Relaxed structures from a DFT study of Mn on Al's site at the As core of the perfect 60° dislocation in AlAs (F-43m)

They can include metastable forms and reference structures, such as a clean host or a free molecule. Learned potentials proposed many of the starting structures, and made any amorphous part.

The defect in the dipole's cell (Al287As288Mn, charge +3, net moment 3 μB), relaxed in r2SCAN:
576
Lattice="18.933 -19.7561 -0.9002 22.6942 19.7561 0.4501 0 0 16.0645" pbc="T T T"
As 24.82 -0.433 -0.262
As 16.115 -3.769 0.035
As 23.02 -3.704 -0.018
Al 18.359 -2.878 -0.042
Al 25.333 -2.865 -0.011
As 20.886 -6.992 0.139
Al 23.195 -6.168 0.118
As 30.358 -3.425 0.15
As 20.661 -16.873 0.205
Al 23.022 -16.023 0.203
As 23.198 -13.559 0.228
Al 25.55 -12.751 0.249
As 25.617 -10.266 0.216
Al 20.942 -9.456 0.207
As 27.973 -6.913 0.18
Al 16.295 -6.225 0.199
Al 30.313 -5.988 0.241
Al 16.138 -16.069 0.263
As 16.294 -13.614 0.319
Al 18.593 -12.757 0.256
As 18.638 -10.296 0.255
Al 27.96 -9.428 0.257
As 14.068 -7.172 0.341
Al 14.096 -9.587 0.357
Al 32.904 -2.766 0.447
As 11.787 -10.33 0.511
Mn 11.695 -2.708 0.475
Al 9.505 -6.343 0.626
As 40.483 -0.442 0.61
Al 35.976 0.425 0.642
As 7.177 -7.034 0.725
As 33.584 -0.369 0.703
As 9.558 -3.918 0.799
As 36.525 2.845 0.78
Al 5.147 -2.852 0.858
Al 32.188 3.93 0.948
Al 34.488 7.012 0.897
As 5.701 -0.418 1.014
As 32.169 6.331 1.003
Al 1.213 0.45 1.053
Al 8.067 0.439 1.103
As 8.834 2.802 1.139
As 29.924 3.105 1.065
Al 29.865 10.29 1.103
Al 27.59 7.083 1.174
As 27.559 9.513 1.198
Al 11.331 3.519 1.327
As 11.323 6.039 1.262
As 25.333 6.19 1.298
Al 13.667 6.951 1.318
As 20.683 9.445 1.331
As 13.675 9.463 1.251
Al 16.026 10.281 1.315
Al 22.991 10.285 1.298
As 23.049 12.745 1.325
As 16.093 12.765 1.313
Al 25.351 13.6 1.279
Al 25.463 3.743 1.36
As 18.409 6.151 1.376
Al 20.724 6.983 1.363
Al 18.455 13.567 1.351
As 18.663 16.031 1.41
As 25.529 16.06 1.353
Al 21.037 16.88 1.414
As 16.244 2.837 1.457
As 23.218 2.86 1.465
Al 18.566 3.69 1.471
As 14.404 -0.522 1.556
Al 16.684 0.39 1.617
As 21.357 -0.435 1.728
As 28.261 -0.37 1.732
Al 23.627 0.425 1.709
As 19.513 -3.715 1.996
As 26.618 -3.652 2.04
Al 14.889 -2.961 1.975
Al 21.801 -2.874 1.962
Al 30.254 0.91 2.003
As 24.402 -6.971 2.142
Al 19.714 -6.174 2.14
Al 28.967 -2.765 2.091
Al 19.547 -16.036 2.223
Al 22.048 -12.737 2.238
As 22.107 -10.27 2.219
Al 24.435 -9.448 2.217
As 17.433 -7.02 2.218
Al 26.73 -6.131 2.167
As 12.752 -4.083 2.243
As 17.223 -16.913 2.26
As 19.725 -13.577 2.26
Al 15.198 -12.773 2.345
As 29.123 -10.307 2.284
Al 17.497 -9.477 2.268
As 31.485 -6.884 2.277
As 15.218 -10.335 2.376
Al 12.902 -6.477 2.351
Al 33.871 -6.136 2.416
Al 10.621 -9.575 2.535
As 34.04 -3.657 2.463
Al 36.478 -2.871 2.523
As 10.597 -7.165 2.605
As 37.035 -0.448 2.642
Al 39.408 0.413 2.627
As 11.275 -1.148 2.723
Al 32.659 0.686 2.749
Al 6.043 -6.242 2.751
As 6.087 -3.805 2.848
Al 8.371 -3.106 2.787
Al 35.519 3.769 2.807
As 33.227 3.054 2.93
As 35.594 6.196 2.888
As 8.925 -0.72 3.043
As 2.323 -0.41 3.046
Al 31.027 7.086 3.031
Al 4.694 0.455 3.068
As 5.241 2.882 3.106
Al 28.774 3.895 3.101
As 30.989 9.497 3.092
Al 7.656 3.667 3.151
As 7.78 6.145 3.166
As 28.736 6.305 3.165
Al 10.149 6.934 3.247
Al 12.512 10.345 3.24
Al 26.412 10.302 3.22
As 14.877 6.122 3.341
Al 24.176 7.004 3.311
As 17.194 9.443 3.329
As 24.128 9.454 3.297
Al 19.528 10.268 3.34
As 26.438 12.742 3.271
Al 21.929 13.576 3.345
As 12.628 2.725 3.368
As 26.604 2.901 3.37
Al 14.992 3.641 3.435
As 21.89 6.156 3.373
Al 17.217 6.967 3.373
As 19.6 12.735 3.355
As 22.145 16.037 3.41
Al 24.479 16.915 3.387
Al 13.132 0.294 3.492
As 19.763 2.858 3.498
Al 22.05 3.702 3.46
As 17.857 -0.44 3.686
Al 20.143 0.414 3.693
Al 27.045 0.49 3.696
As 24.816 -0.434 3.756
As 16.034 -3.748 4.043
As 23.015 -3.703 3.999
Al 18.3 -2.875 3.96
Al 25.33 -2.865 4.005
Al 23.193 -6.167 4.135
As 20.668 -16.875 4.222
Al 23.031 -16.032 4.221
As 23.202 -13.566 4.245
As 25.619 -10.272 4.235
Al 20.941 -9.454 4.224
As 20.884 -6.989 4.158
As 27.973 -6.914 4.199
Al 16.264 -6.202 4.213
As 30.358 -3.426 4.167
Al 11.619 -3.157 4.199
Al 16.137 -16.069 4.28
As 16.296 -13.616 4.339
Al 18.592 -12.754 4.274
Al 25.555 -12.759 4.27
As 18.638 -10.293 4.273
Al 27.961 -9.43 4.276
Al 30.313 -5.99 4.258
Al 14.076 -9.533 4.397
As 14.02 -7.101 4.402
As 11.78 -10.316 4.525
Al 32.903 -2.766 4.463
Al 9.458 -6.37 4.631
As 40.5 -0.442 4.623
As 7.145 -7.062 4.737
As 9.424 -3.963 4.747
As 33.579 -0.37 4.719
Al 35.971 0.426 4.657
As 36.524 2.845 4.797
Al 5.181 -2.844 4.899
Al 34.487 7.023 4.914
Al 32.188 3.935 4.964
As 32.169 6.336 5.018
As 5.835 -0.427 5.055
Al 1.241 0.444 5.063
Al 8.26 0.399 5.122
As 29.924 3.108 5.081
Al 29.845 10.273 5.12
As 8.866 2.8 5.162
Al 27.582 7.073 5.191
As 27.544 9.499 5.214
Al 11.356 3.523 5.336
As 11.332 6.042 5.272
As 25.327 6.183 5.315
Al 13.672 6.953 5.331
As 20.687 9.448 5.346
As 13.678 9.464 5.265
Al 16.028 10.283 5.329
Al 22.995 10.287 5.313
As 23.057 12.748 5.342
As 16.097 12.766 5.328
Al 25.361 13.605 5.299
Al 25.458 3.738 5.376
As 18.412 6.156 5.392
Al 20.726 6.986 5.377
Al 18.458 13.568 5.366
As 18.67 16.032 5.425
As 25.555 16.065 5.38
Al 21.046 16.881 5.429
As 16.247 2.854 5.471
As 23.212 2.857 5.481
Al 18.567 3.695 5.485
As 14.351 -0.501 5.581
Al 16.63 0.408 5.643
As 21.34 -0.436 5.737
As 28.262 -0.37 5.747
Al 23.613 0.421 5.722
As 19.486 -3.71 5.995
Al 14.891 -2.907 6.042
Al 21.78 -2.875 5.968
Al 30.254 0.913 6.02
As 26.617 -3.652 6.055
Al 28.966 -2.765 6.107
Al 19.546 -16.034 6.234
As 22.106 -10.268 6.234
Al 24.434 -9.446 6.231
As 17.418 -7.009 6.226
As 24.4 -6.97 6.158
Al 19.702 -6.167 6.152
Al 26.729 -6.131 6.183
As 17.222 -16.911 6.276
As 19.724 -13.575 6.275
Al 22.047 -12.735 6.25
As 29.126 -10.315 6.3
Al 17.492 -9.467 6.281
As 31.487 -6.886 6.292
As 12.693 -3.818 6.308
Al 15.195 -12.769 6.357
As 15.216 -10.331 6.385
Al 12.845 -6.261 6.388
Al 33.872 -6.137 6.431
Al 10.628 -9.542 6.549
As 34.041 -3.657 6.478
Al 36.479 -2.872 6.536
As 10.595 -7.128 6.613
Al 39.404 0.415 6.632
As 37.033 -0.447 6.653
Al 6.056 -6.223 6.771
Al 8.46 -3.09 6.824
Al 32.658 0.687 6.766
Al 35.518 3.772 6.822
As 6.155 -3.78 6.883
As 33.226 3.056 6.945
As 35.592 6.2 6.902
Al 31.031 7.097 7.046
As 9.104 -0.726 7.122
As 2.351 -0.412 7.055
Al 4.739 0.44 7.078
As 5.251 2.874 7.123
Al 28.776 3.899 7.117
As 30.997 9.509 7.106
Al 7.668 3.645 7.174
As 7.788 6.129 7.183
As 28.739 6.309 7.18
Al 26.414 10.309 7.238
Al 10.156 6.923 7.263
Al 24.176 7.006 7.328
As 17.2 9.453 7.345
As 24.13 9.458 7.314
Al 12.513 10.342 7.255
As 26.45 12.751 7.29
As 12.669 2.761 7.363
As 26.606 2.902 7.386
Al 15.004 3.673 7.445
As 14.89 6.147 7.359
As 21.89 6.159 7.389
Al 17.226 6.981 7.39
Al 19.533 10.274 7.355
As 19.604 12.739 7.37
Al 21.934 13.578 7.36
As 22.153 16.037 7.426
Al 24.489 16.916 7.405
As 19.762 2.863 7.514
Al 22.049 3.704 7.477
Al 13.173 0.322 7.555
As 17.847 -0.432 7.697
Al 20.136 0.418 7.705
Al 27.044 0.49 7.709
As 24.815 -0.434 7.766
As 23.005 -3.702 8.007
Al 18.315 -2.865 7.985
Al 25.323 -2.866 8.017
Al 23.187 -6.165 8.148
As 16.065 -3.736 8.069
As 20.667 -16.876 8.23
Al 23.029 -16.026 8.224
As 25.62 -10.27 8.246
Al 20.937 -9.451 8.237
As 20.876 -6.986 8.169
As 27.974 -6.915 8.213
Al 16.261 -6.191 8.23
As 30.359 -3.426 8.181
Al 16.135 -16.063 8.295
As 23.202 -13.562 8.254
Al 25.555 -12.757 8.275
Al 18.59 -12.75 8.288
As 18.633 -10.288 8.286
Al 27.963 -9.431 8.288
Al 30.314 -5.99 8.273
As 16.291 -13.607 8.356
Al 14.069 -9.513 8.391
As 14.009 -7.079 8.367
Al 11.632 -3.05 8.397
As 11.185 -0.661 8.446
As 11.779 -10.31 8.535
Al 32.903 -2.765 8.477
As 40.489 -0.445 8.625
Al 9.456 -6.388 8.655
As 33.581 -0.369 8.735
Al 35.973 0.428 8.671
As 7.143 -7.069 8.756
As 9.458 -3.992 8.791
As 36.523 2.848 8.812
Al 5.182 -2.847 8.918
Al 34.487 7.029 8.927
Al 32.188 3.937 8.979
As 32.17 6.338 9.033
As 5.801 -0.435 9.109
Al 8.244 0.35 9.134
Al 1.221 0.446 9.05
As 29.925 3.108 9.096
Al 29.844 10.269 9.135
As 8.864 2.764 9.187
Al 27.582 7.073 9.206
As 27.544 9.498 9.229
Al 11.352 3.494 9.324
As 11.334 6.025 9.291
As 25.327 6.184 9.33
Al 13.668 6.953 9.345
As 13.677 9.464 9.282
Al 16.028 10.283 9.345
Al 22.995 10.287 9.33
As 16.096 12.766 9.344
Al 25.36 13.602 9.315
Al 25.46 3.738 9.392
As 18.414 6.16 9.409
Al 20.727 6.988 9.394
As 20.687 9.449 9.363
As 23.057 12.747 9.36
Al 18.458 13.567 9.381
As 18.668 16.031 9.439
As 25.559 16.059 9.4
Al 21.045 16.878 9.44
As 16.248 2.855 9.487
As 23.215 2.858 9.496
Al 18.568 3.699 9.503
As 14.405 -0.509 9.662
As 21.348 -0.435 9.744
Al 16.671 0.411 9.687
Al 23.619 0.422 9.733
As 28.263 -0.37 9.761
As 19.498 -3.708 10.018
Al 21.789 -2.874 9.988
Al 30.257 0.911 10.031
As 26.616 -3.652 10.066
Al 14.941 -2.919 10.085
Al 28.965 -2.765 10.121
Al 19.547 -16.037 10.244
As 22.107 -10.268 10.244
Al 24.434 -9.446 10.242
As 17.415 -7.007 10.241
As 24.4 -6.97 10.169
Al 19.701 -6.166 10.168
Al 26.73 -6.131 10.197
As 17.225 -16.916 10.285
As 19.726 -13.577 10.285
Al 22.048 -12.735 10.261
As 29.124 -10.315 10.315
Al 17.488 -9.464 10.297
As 31.485 -6.885 10.308
As 12.784 -3.932 10.35
Al 15.19 -12.749 10.372
As 15.201 -10.303 10.397
Al 12.881 -6.348 10.407
Al 33.87 -6.137 10.446
As 34.039 -3.658 10.493
Al 36.476 -2.872 10.549
Al 10.628 -9.559 10.568
As 10.604 -7.149 10.632
Al 39.406 0.412 10.642
As 37.034 -0.449 10.666
Al 6.054 -6.238 10.788
Al 8.456 -3.135 10.85
Al 32.66 0.689 10.782
Al 35.519 3.776 10.838
As 6.148 -3.796 10.908
As 35.591 6.206 10.917
Al 4.626 0.465 11.05
As 33.227 3.059 10.961
As 2.277 -0.41 11.06
As 5.233 2.882 11.132
Al 28.776 3.897 11.133
Al 31.031 7.091 11.062
As 30.996 9.501 11.121
Al 7.654 3.659 11.168
As 7.78 6.139 11.191
As 28.739 6.306 11.196
As 8.981 -0.743 11.267
Al 10.152 6.923 11.269
Al 24.178 7.007 11.344
As 24.13 9.457 11.33
Al 12.511 10.343 11.271
Al 26.414 10.305 11.254
As 26.446 12.746 11.308
As 12.652 2.762 11.396
As 26.606 2.902 11.402
As 14.885 6.144 11.376
As 21.893 6.162 11.405
Al 17.225 6.979 11.406
As 17.198 9.452 11.361
Al 19.531 10.272 11.372
As 19.601 12.738 11.387
Al 21.931 13.576 11.376
As 22.144 16.035 11.442
Al 24.478 16.91 11.416
As 19.769 2.865 11.53
Al 15.01 3.671 11.464
Al 22.055 3.708 11.493
Al 13.269 0.378 11.629
As 17.896 -0.433 11.721
Al 20.173 0.423 11.725
Al 27.047 0.49 11.724
As 24.818 -0.433 11.78
As 23.017 -3.703 12.022
Al 18.342 -2.867 12.017
Al 25.331 -2.865 12.032
As 16.088 -3.743 12.112
As 20.661 -16.873 12.248
Al 23.02 -16.021 12.239
Al 20.941 -9.455 12.249
As 20.884 -6.991 12.179
As 27.973 -6.914 12.228
Al 23.193 -6.167 12.161
As 30.358 -3.425 12.197
Al 16.138 -16.071 12.303
As 23.198 -13.558 12.271
Al 18.594 -12.756 12.299
Al 25.551 -12.753 12.29
As 18.638 -10.295 12.294
As 25.618 -10.267 12.262
Al 27.961 -9.431 12.303
Al 16.272 -6.199 12.256
Al 30.313 -5.989 12.289
As 11.254 -0.901 12.301
As 16.296 -13.617 12.355
Al 14.071 -9.506 12.428
As 14.012 -7.065 12.433
Al 11.716 -3.307 12.44
Al 32.904 -2.766 12.493
As 11.783 -10.31 12.558
As 40.475 -0.443 12.647
Al 9.46 -6.434 12.677
As 33.584 -0.37 12.75
Al 35.977 0.425 12.687
As 7.14 -7.086 12.773
As 9.464 -4.038 12.818
As 36.525 2.845 12.825
Al 5.168 -2.863 12.933
Al 34.49 7.028 12.947
Al 32.189 3.938 12.997
As 5.621 -0.416 13.079
Al 7.951 0.44 13.127
Al 1.202 0.453 13.078
As 29.926 3.11 13.114
As 32.171 6.34 13.051
As 8.819 2.783 13.194
Al 27.582 7.069 13.222
As 27.542 9.492 13.246
Al 29.844 10.254 13.151
As 11.322 6.032 13.306
As 25.327 6.183 13.347
As 13.674 9.462 13.298
Al 22.995 10.287 13.346
Al 25.357 13.599 13.331
Al 11.332 3.508 13.353
Al 25.46 3.738 13.408
As 18.416 6.163 13.425
Al 13.666 6.951 13.362
Al 20.73 6.99 13.41
As 20.687 9.45 13.38
Al 16.026 10.281 13.362
As 23.053 12.746 13.377
As 16.093 12.765 13.36
Al 18.454 13.566 13.397
As 25.546 16.056 13.419
As 16.258 2.861 13.506
As 23.216 2.858 13.513
Al 18.578 3.705 13.518
As 18.66 16.03 13.454
Al 21.033 16.879 13.454
As 14.471 -0.488 13.679
Al 16.733 0.426 13.698
As 21.364 -0.437 13.768
As 28.262 -0.368 13.778
Al 23.63 0.424 13.753
As 19.526 -3.719 14.036
Al 21.809 -2.876 14.006
Al 30.256 0.912 14.047
As 26.618 -3.651 14.085
Al 14.938 -2.916 14.103
Al 28.967 -2.764 14.138
As 24.4 -6.97 14.187
Al 19.718 -6.177 14.182
Al 26.73 -6.131 14.213
As 17.222 -16.912 14.304
Al 19.546 -16.037 14.266
As 19.724 -13.577 14.304
Al 22.047 -12.735 14.281
As 22.106 -10.268 14.263
As 29.122 -10.312 14.332
Al 17.502 -9.481 14.31
Al 24.433 -9.446 14.26
As 17.438 -7.026 14.252
As 31.485 -6.885 14.325
Al 15.201 -12.783 14.378
As 15.226 -10.349 14.395
Al 12.883 -6.312 14.486
Al 33.87 -6.137 14.464
As 34.038 -3.657 14.51
Al 10.638 -9.558 14.594
As 12.763 -3.871 14.556
Al 36.476 -2.872 14.569
As 10.617 -7.144 14.664
As 37.034 -0.448 14.687
Al 39.406 0.414 14.67
Al 6.056 -6.242 14.8
As 11.149 -0.808 14.836
Al 32.66 0.685 14.797
As 6.167 -3.805 14.921
Al 8.479 -3.12 14.859
Al 35.52 3.767 14.853
As 35.594 6.195 14.932
As 33.227 3.054 14.977
As 8.775 -0.674 15.116
As 2.26 -0.407 15.089
Al 4.601 0.479 15.102
Al 31.033 7.094 15.082
As 31.003 9.507 15.141
As 5.223 2.891 15.151
Al 7.64 3.673 15.189
Al 28.777 3.9 15.151
As 7.774 6.149 15.211
As 28.741 6.31 15.213
Al 10.147 6.927 15.291
As 24.13 9.457 15.347
Al 12.51 10.343 15.288
Al 26.416 10.304 15.271
As 26.448 12.746 15.325
As 12.654 2.808 15.425
As 26.607 2.903 15.419
As 14.887 6.15 15.392
As 21.892 6.161 15.422
Al 17.227 6.981 15.422
Al 24.178 7.006 15.36
As 17.197 9.453 15.378
Al 19.53 10.272 15.388
As 19.597 12.737 15.403
Al 21.925 13.575 15.392
Al 24.455 16.913 15.429
As 19.769 2.862 15.547
Al 15.022 3.681 15.487
Al 22.055 3.707 15.509
As 22.128 16.035 15.456
Al 13.218 0.417 15.572
As 17.912 -0.444 15.736
Al 20.182 0.422 15.744
Al 27.048 0.492 15.743
